formula, space group, theory, formation energy from the elements [eV/atom]
Co3BO6, P21, r2SCAN+U, -1.53
B3O4F, P21/c, r²SCAN, -2.58